Calculated properties

With PBE+D3(BJ), we obtain for Hf2P3I3 in Pm (+2% biaxial strain in the (001) plane) an a of 8.011 Å, a b-axis lattice constant of 3.730 Å, a cell parameter along the c axis of 8.771 Å, a density ρ of 5.802 g/cm³, an average nearest-neighbor distance of 2.553 Å and a minimum first-shell coordination distance d$_{min}$ of P of 2.208 Å.